First-principles data

HN(CH3)2 adsorbed on Al-terminated D023-ZrAl3(110)
functional: detailed balance with unit sticking on RPBE//rev-vdW-DF2
remark: the same calculation in rev-vdW-DF2 missed its lab check on binding energies
log10 of the desorption rate constant in s⁻¹ (200 °C): 11.1
log10 of the desorption rate constant in s⁻¹ (300 °C): 12.0
log10 of the desorption rate constant in s⁻¹ (400 °C): 12.6

CH3Cl surface species on tetragonal MoSi2(110) with Mo and Si in the outermost layer
functional: detailed balance with unit sticking on r2SCAN+rVV10//rev-vdW-DF2
remark: the same calculation in rev-vdW-DF2 missed its lab check on binding energies
log10 of the desorption rate constant in s⁻¹ (200 °C): 7.5
log10 of the desorption rate constant in s⁻¹ (300 °C): 8.8
log10 of the desorption rate constant in s⁻¹ (400 °C): 9.7

Ni(Me-amd)2 adsorbed on Al-terminated Ni2Al3(10-11), Me-amd: N,N'-dimethylacetamidinate
functional: detailed balance with unit sticking on RPBE//rev-vdW-DF2
remark: the same calculation in rev-vdW-DF2 missed its lab check on binding energies; some starts fell apart, so it may be short-lived
log10 of the desorption rate constant in s⁻¹ (200 °C): -11.7
log10 of the desorption rate constant in s⁻¹ (300 °C): -5.8
log10 of the desorption rate constant in s⁻¹ (400 °C): -1.8

Al(acac)Cl2 adsorbed on Al/Cu-terminated θ-CuAl2(101), acac: acetylacetonate
functional: detailed balance with unit sticking on rev-vdW-DF2
remark: this method missed its lab check on binding energies; some starts fell apart, so it may be short-lived
log10 of the desorption rate constant in s⁻¹ (200 °C): 8.0
log10 of the desorption rate constant in s⁻¹ (300 °C): 10.0
log10 of the desorption rate constant in s⁻¹ (400 °C): 11.4

CO surface species on a NiAl(100) slab with aluminum termination
functional: detailed balance with unit sticking on rev-vdW-DF2
remark: this method missed its lab check on binding energies
log10 of the desorption rate constant in s⁻¹ (200 °C): -2.1
log10 of the desorption rate constant in s⁻¹ (300 °C): 1.2
log10 of the desorption rate constant in s⁻¹ (400 °C): 3.5

O2 on Ir(100)
functional: detailed balance with unit sticking on r2SCAN+rVV10//rev-vdW-DF2
remark: the same calculation in rev-vdW-DF2 missed its lab check on binding energies
log10 of the desorption rate constant in s⁻¹ (200 °C): -3.5
log10 of the desorption rate constant in s⁻¹ (300 °C): 0.0
log10 of the desorption rate constant in s⁻¹ (400 °C): 2.5

Ru(dmbd)(CO)3 adsorbed on Al/Ru-terminated RuAl(110), dmbd: 2,3-dimethylbutadiene
functional: detailed balance with unit sticking on optB88-vdW//rev-vdW-DF2
remark: the same calculation in rev-vdW-DF2 missed its lab check on binding energies; some starts fell apart, so it may be short-lived
log10 of the desorption rate constant in s⁻¹ (200 °C): -9.9
log10 of the desorption rate constant in s⁻¹ (300 °C): -4.6
log10 of the desorption rate constant in s⁻¹ (400 °C): -1.0

CH2CO surface species on NiSi(010) with Ni and Si in the outermost layer (axis lengths b < a < c)
functional: detailed balance with unit sticking on r2SCAN+rVV10//rev-vdW-DF2
remark: the same calculation in rev-vdW-DF2 missed its lab check on binding energies
log10 of the desorption rate constant in s⁻¹ (200 °C): -12.2
log10 of the desorption rate constant in s⁻¹ (300 °C): -6.9
log10 of the desorption rate constant in s⁻¹ (400 °C): -3.2

Ru(Me-amd)2(CO)2 adsorbed on Ru(0001), Me-amd: N,N'-dimethylacetamidinate
functional: detailed balance with unit sticking on optB88-vdW//rev-vdW-DF2
remark: the same calculation in rev-vdW-DF2 missed its lab check on binding energies
log10 of the desorption rate constant in s⁻¹ (200 °C): -24.2
log10 of the desorption rate constant in s⁻¹ (300 °C): -15.6
log10 of the desorption rate constant in s⁻¹ (400 °C): -9.6

SiI3OCH3 adsorbed on Si-terminated HfSi(210) (axes b < c < a)
functional: detailed balance with unit sticking on RPBE//rev-vdW-DF2
remark: the same calculation in rev-vdW-DF2 missed its lab check on binding energies; an adsorbate has partly split; some starts fell apart, so it may be short-lived
log10 of the desorption rate constant in s⁻¹ (200 °C): 4.6
log10 of the desorption rate constant in s⁻¹ (300 °C): 6.7
log10 of the desorption rate constant in s⁻¹ (400 °C): 8.1

Al(CH3CH(CH2)CH3)2(dmap) adsorbed on Al/Cu-terminated η2-CuAl(001) (axes b < c < a), dmap: 1-dimethylamino-2-propoxide
functional: detailed balance with unit sticking on optB88-vdW//rev-vdW-DF2
remark: the same calculation in rev-vdW-DF2 missed its lab check on binding energies
log10 of the desorption rate constant in s⁻¹ (200 °C): -6.4
log10 of the desorption rate constant in s⁻¹ (300 °C): -1.9
log10 of the desorption rate constant in s⁻¹ (400 °C): 1.3

TiCl4 adsorbed on Si/Ti-terminated Ti5Si3(0001)
functional: detailed balance with unit sticking on rev-vdW-DF2
remark: this method missed its lab check on binding energies; the program warned about an electronic state
log10 of the desorption rate constant in s⁻¹ (200 °C): -11.5
log10 of the desorption rate constant in s⁻¹ (300 °C): -6.6
log10 of the desorption rate constant in s⁻¹ (400 °C): -3.2